{"formula": "iron nitride (Fe4N)", "sg": "I4/mmm", "xc": "PBEsol", "site magnetic moment (max.) [Bohr magnetons]": 2.92, "μ0M [T]": 1.84, "modulus of the electron spin polarization P(EF) [%]": 36, "magnetic energy difference ΔE = E_other − EFM (lowest-energy other order) [meV per magnetic atom]": 18, "lab value": "Fe4N (E2_1 cubic, Pm-3m): ordered moment = 2.01 μB (for Fe, 3c site); Fe4N (Pm-3m): saturation magnetisation = 1.74 T (298 K)"}
{"formula": "CoGa2Se3", "sg": "P-3m1", "xc": "r2SCAN+rVV10", "site magnetic moment (max.) [Bohr magnetons]": 1.94, "μ0M [T]": 0.00, "magnetic energy difference ΔE = E_other − EFM (lowest-energy other order) [meV per magnetic atom]": -190}
{"formula": "BiNi2AlO6", "sg": "Imma", "xc": "r2SCAN+U+rVV10", "site magnetic moment (max.) [Bohr magnetons]": 1.69, "μ0M [T]": 0.20, "magnetic energy difference ΔE = E_other − EFM (lowest-energy other order) [meV per magnetic atom]": -3}
{"formula": "copper zirconium oxide (Cu3ZrO4)", "sg": "P1", "xc": "r²SCAN", "site magnetic moment (max.) [Bohr magnetons]": 0.60, "μ0M [T]": 0.00, "modulus of the electron spin polarization P(EF) [%]": 0.00, "magnetic energy difference ΔE = E_other − EFM (lowest-energy other order) [meV per magnetic atom]": -36}
{"formula": "WFe intermetallic", "sg": "Pm-3m", "xc": "r²SCAN", "site magnetic moment (max.) [Bohr magnetons]": 2.26, "μ0M [T]": 0.83, "modulus of the electron spin polarization P(EF) [%]": 35, "magnetic energy difference ΔE = E_other − EFM (lowest-energy other order) [meV per magnetic atom]": 13}
{"formula": "silver nickel telluride (Ag4NiTe4)", "sg": "P-3m1", "xc": "r2SCAN+rVV10", "remark": "the magnetic order is undecided", "site magnetic moment (max.) [Bohr magnetons]": 0.79, "μ0M [T]": 0.04, "modulus of the electron spin polarization P(EF) [%]": 45, "magnetic energy difference ΔE = E_other − EFM (lowest-energy other order) [meV per magnetic atom]": 1}
{"formula": "iron beryllium silicide (FeBeSi)", "sg": "P4/nmm", "xc": "r²SCAN", "site magnetic moment (max.) [Bohr magnetons]": 2.23, "μ0M [T]": 0.73, "modulus of the electron spin polarization P(EF) [%]": 21, "magnetic energy difference ΔE = E_other − EFM (lowest-energy other order) [meV per magnetic atom]": 33}
{"formula": "yttrium copper nickel sulfide (YCuNiS4)", "sg": "P21/m", "xc": "r2SCAN+rVV10", "remark": "the magnetic order is undecided", "site magnetic moment (max.) [Bohr magnetons]": 1.05, "μ0M [T]": 0.00, "modulus of the electron spin polarization P(EF) [%]": 0.00, "magnetic energy difference ΔE = E_other − EFM (lowest-energy other order) [meV per magnetic atom]": -3}